DFT results

GGA-PBEsol predicts that SnSi4O9 [C2] has a K0 of 125 GPa.
r²SCAN predicts that CaPb2Te3 [Immm] has a K0 of 42 GPa.
PET-OMAD-S+D3(BJ) (machine-learned potential) gives RbCdCl2Br [P4/mmm] (on the lattice of CsCdCl2Br) a K0 of 33 GPa.
r²SCAN predicts that Sc4ZrAg5 [P4/mmm] has a K0 of 93 GPa.
PET-MAD-S 1.6 (machine-learned potential) predicts that BaSrSn2Se4 [P2/m] has a K0 of 45 GPa.
SevenNet-l3i5 (machine-learned potential) predicts that CdMg2ZnS4 [P3m1] has a K0 of 57 GPa.
MACE-MPA-0 (machine-learned potential) predicts that Hf4Pd3Au [Pm] has a K0 of 137 GPa.
r²SCAN gives In4C2SSe [I-4] a K0 of 84 GPa.